homogeneous gas reaction in which WF₆ and TiCl₄ swap ligands to yield WClF₅ and TiCl₃F
functional: ωB97X-D3(BJ)
bond length r(W–F) (reactant 1, reacting bond): 1.84 Å
Mayer bond order of the first reactant's reacting tungsten–fluorine bond: 1.09
W partial charge in the first reactant (Hirshfeld scheme): 0.99 e
length of the reacting Ti–Cl bond in the second reactant: 2.16 Å
Mayer bond order of the reacting Ti-Cl bond in the second reactant: 1.20
titanium partial charge in reactant 2 (Hirshfeld scheme): 0.42 e

gas-phase dissociative electron attachment e⁻ + Pd(allyl)F → PdF + allyl⁻
functional: PBE0-D3(BJ)//ωB97X-D3(BJ)
remark: not checked against measurements
thermodynamic threshold (T = 0 K): 2.31 eV

uncovered (0001) face of ruthenium, Cl atom (bonded to 3 Ru of the surface) of the adsorbed product of the step WCl5 → WCl4* + Cl*, surface concentration Γ = 0.99 nm⁻²
functional: RPBE ΔSCF on r2SCAN+rVV10 geometries
remark: not checked against measurements; the product may have lower forms
ΔBE(Cl 2p3/2) vs. Cl bonded to H in HCl(g) (adsorbate-free surface work function Φ added): -3.61 eV

an O vacancy in amorphous In-Ga-Zn oxide (In:Ga:Zn = 2:3:1), 174-atom sample no. 2, Fermi level at the conduction band minimum, against ½O2
functional: DD-PBE0
remark: a learned potential made the glass; not checked against measurements
ΔEf of the most stable configuration among the sites, q = +2: 2.65 eV
ΔEf of the most stable configuration among the sites, q = 0: 2.30 eV

gas-phase dissociative ionization e⁻ + Ni(MeCp)(allyl) → Ni(allyl)⁺ + MeCp + 2 e⁻
functional: PBE0-D3(BJ)//ωB97X-D3(BJ)
remark: not checked against measurements
thermodynamic threshold (T = 0 K): 10.44 eV

InGaZnO₄ (amorphous, low density, 5.53 g/cm³), O atom (bonded to 2 Ga and 1 Zn; 2.80 Å from the defect) at an O vacancy (charge 0; the missing O was bonded to 1 In, 2 Ga and 1 Zn; nearest metals Zn at 1.5 Å, Ga at 1.7 Å, Ga at 2.3 Å, In at 2.4 Å and Ga at 3.7 Å)
functional: DFT (r2SCAN)
remark: such values missed their lab check; a learned potential made the glass
¹⁷O QCC (C_Q): 4.98 MHz
electric-field-gradient (EFG) asymmetry η: 0.39

amorphous Si₄₀O₇₀ cell representing SiOₓ at x = 1.75, reaction Si-O + HF → Si-F + H-O of one molecule with one Si-O bond, single site chosen for a low-energy product: bond length 1.63 Å, Si under attack with 4 O neighbors, departing O with 2 Si neighbors and a bond angle of 139°
functional: transition-state theory on r2SCAN+rVV10
remark: not checked against measurements; the glass is a bond-switching model; no tunnelling or back reaction
log10(A/s⁻¹) at 25 °C (ZPE term included in A): 13.0
log10 of the reaction rate constant k in s⁻¹ at 400 °C, starting from the molecular precursor state beside the bond: 3.2
lg r at 400 °C (reaction frequency r per bond in s⁻¹, gas uptake equilibrated at 1 bar): -0.1
log10(A/s⁻¹) at 400 °C (ZPE term included in A): 12.2
log10 of the reaction rate constant k in s⁻¹ at 900 °C, starting from the molecular precursor state beside the bond: 6.7
lg r at 900 °C (reaction frequency r per bond in s⁻¹, gas uptake equilibrated at 1 bar): 2.3

reaction MoH2Cp2* → MoH2(cyclo[CCHCHCHCH])(Cp)* + H* on Si-terminated tetragonal MoSi2(112)
functional: harmonic transition-state theory on optB88-vdW//rev-vdW-DF2
remark: the same calculation in rev-vdW-DF2 missed its lab check on barriers; the surface itself rearranges; the barrier may be too low, as DFT didn't follow the whole path; a much lower path may exist
log10 of the forward rate constant in s⁻¹ at 200 °C: 0.1
log10 of the forward rate constant in s⁻¹ at 300 °C: 2.3
log10 of the forward rate constant in s⁻¹ at 400 °C: 3.8
log₁₀(k_−1/s⁻¹), reverse step, per site with θ = 1 for each reacting adsorbate, T = 300 °C: -7.7
common logarithm of the reaction probability per molecule striking the surface from the gas at 300 °C: -3.3

the gas-phase dissociation SnCl3(NC4H8) → SnCl3 + NC4H8, ligand: pyrrolidino
functional: PBE0-D3(BJ)//ωB97X-D3(BJ)
remark: not checked against measurements
bond dissociation energy at 0 K: 2.30 eV

an isolated pair of neutral Ne and Sb atoms, lowest electronic state found, relative to the separate atoms
functional: scalar-relativistic Hartree-Fock
remark: not checked against measurements
E_int at R = 1.8 Å: 4.779 eV
E_int at R = 2 Å: 2.916 eV
E_int at R = 2.2 Å: 1.717 eV
E_int at R = 2.4 Å: 1.003 eV
E_int at R = 2.6 Å: 0.581 eV
E_int at R = 2.8 Å: 0.333 eV

Si₄₄N₆₂H₂₆ supercell representing amorphous SiN:H with 20 at% H, reaction Si-N + H2 → Si-H + H-N of one molecule with one Si-N bond, attack on Si bonded to 4 N, cleaving one typical 1.71 Å bond to N that links 3 Si, at 111° and 131° to that bond
functional: PBE0-D3(BJ) on r2SCAN+rVV10 geometries
remark: the same calculation in r2SCAN+rVV10 missed its lab check on reaction energies; the glass is a bond-switching model; the attacked bond doesn't fully break
energy change on reaction, starting from the free gas and the gas-free glass (negative when favoured): 1.62 eV

bixbyite In₂O₃ in Ia-3, #206, substitutional iron on the indium site, charge +2, spin 3/2, on the In site with 6 O at a mean 2.18 Å, about S6 symmetry, nucleus: O with 4 In at 2.10 to 2.27 Å, 4.04 Å from the atom with the most spin, mean of 6 alike
functional: DD-PBE0 on HSE06 geometries
isotropic hyperfine interaction with the oxygen-17 nucleus: -1.23 MHz
A_dip(¹⁷O) (A∥ = A_iso + 2A_dip): -0.44 MHz
electric quadrupole interaction constant eQV_zz/h of O-17: -1.54 MHz
spin-up minus spin-down electron count in the atom's Voronoi cell: 0.010 electrons

gamma''-NbNi₃, r2SCAN-relaxed structure
functional: LAK
ballistic conductance per unit area across the (001) plane: 0.498 ×10¹⁵ S/m²
ballistic conductance per unit area across the (100) plane: 0.562 ×10¹⁵ S/m²
ballistic conductance per unit area across the (110) plane: 0.614 ×10¹⁵ S/m²
ballistic conductance per unit area across the (101) plane: 0.551 ×10¹⁵ S/m²
ballistic conductance per unit area across the (111) plane: 0.599 ×10¹⁵ S/m²

gaseous Co(CO)(NO), name: carbonyl(nitrosyl)cobalt
functional: r2SCAN-D4//ωB97X-D3(BJ)
remark: not checked against measurements; not a one-electron transition, so may not be a spectrum's first strong band
anion vertical electron detachment energy (VEDE): 2.06 eV

quartz (SiO₂) in P3₂21, #154, defect pair of substitutional arsenic on the silicon site and a vacancy on the oxygen sublattice, most stable geometry for each charge state
functional: hybrid DFT (HSE06)
remark: not checked against measurements
defect relaxation volume for q = 0: -1.8 Å^3

an O vacancy near the interface of amorphous Al2O3 on amorphous In3GaZn2O8, 5.2 Å into the amorphous Al2O3 from interface 1, at a site bonded to 4 Al, Fermi level at the VBM of amorphous In3GaZn2O8, against O2 molecules
functional: DFT (r2SCAN)
remark: one site in one model; not checked against measurements
formation energy, charge state +1: 4.54 eV
formation energy, charge state 0: 6.89 eV

aqueous cleavage of the Si-O bond of Si(SiH3)3-OH (a cluster model of silicon) by F⁻, with 3 extra explicit water molecules and 1 M etchant, via an associative route
functional: ωB97M-V/SMD//B3LYP-D4
remark: this method missed its lab check
gas-phase electronic energy component of the Gibbs free energy of activation at 25 °C: -58.5 kJ/mol
continuum solvation component of the Gibbs free energy barrier at 25 °C: 78.2 kJ/mol
vibrational zero-point term in the activation Gibbs energy at T = 25 °C: 0.1 kJ/mol
thermal enthalpy part of the Gibbs energy barrier at 25 °C: -4.2 kJ/mol
−TΔ‡S (25 °C): 64.0 kJ/mol

Cu(111): AlH₃(N(CH₃)₃)* -> AlH₂(N(CH₃)₃)* + H*
functional: r2SCAN+rVV10//rev-vdW-DF2
remark: the same calculation in rev-vdW-DF2 missed its lab check; it probably has a faster way to split
activation barrier relative to the adsorbed reactant: 0.06 eV
apparent activation barrier, referenced to the gas-phase reactant: -1.94 eV

alpha-Al2O3 in R-3c, Se on O's site, net spin 1 μB at charge +1 and 0 μB at charge 0
functional: HISS
remark: one charge is never the lowest (negative U)
ΔQ in the one-dimensional configuration coordinate diagram (+1/0): 1.40 amu^½ Å
max. atomic displacement, +1/0: 0.14 Å

clean (110) facet of W, reaction HfCp(NMe2)3 → C11H22HfN3* + H* (by C-H scission; HfCp(NMe2)3 = (cyclopentadienyl)tris(dimethylamido)hafnium) at a full inhibitor layer of iodoethane (bound by EtI → C2H4* + I* + ½ H2; 2.7 per nm²), simulation cell cross-section 1.48 nm²
functional: r2SCAN+rVV10
remark: not checked against measurements; a product has no bond to the surface, and might desorb; the inhibitors move aside, over an unknown barrier
reaction energy with the products still adsorbed, referenced to the separated reactants: -0.35 eV

aqueous cleavage of the Sn-O bond of Sn(OH)3-OGa(OH)2(H2O) (a cluster model of an oxide of In, Ga, Zn or Sn, such as IGZO or ITO) by acid hydrolysis with H3O⁺, 3 more waters included explicitly, 1 mol dm⁻³ etchant, proceeds by hydrolysis
functional: r2SCAN-D4/SMD//B3LYP-D4
remark: this method missed its lab check; the change with temperature is unreliable; the metal has fewer neighbors than in many solids, so may react far more easily than its film; the metal may hold too few waters; ωB97M-V's barriers on metals are below measured ones; forms with a further bridge, which can be much lower, were left out
log10 of the reaction rate per bond in 1/s from the Eyring equation at 80 °C with 1 M etchant: 6.8
log10 of the reaction rate per bond in 1/s from the Eyring equation at 160 °C with 1 M etchant: 7.9

gaseous Si(OSiH3)⁻, triplet, anion of: (siloxo)silicon
functional: B2GP-PLYP-D3(BJ)//ωB97X-D3(BJ)
remark: the singlet is spin-contaminated, so the true gap is probably about twice this
singlet–triplet electronic energy gap (ES − ET): 0.21 eV

gas-phase reaction As(OMe)3 + H2O → As(OH)(OMe)2 + MeOH
functional: PBE0-D3(BJ)
transition-state imaginary wavenumber (magnitude): 124 cm-1
breaking O-H bond length in the transition state: 1.561 Å
breaking As-O bond length in the transition state: 2.138 Å
d(O-H) of the forming bond in the transition state: 1.008 Å
d(As-O) of the forming bond in the transition state: 2.065 Å

one Ru atom on a suspended graphene membrane with two adjacent carbon atoms missing, relaxed adsorbed position, 70 atoms per periodic cell of the sheet
functional: r2SCAN+rVV10
Φ (atom side): 4.16 eV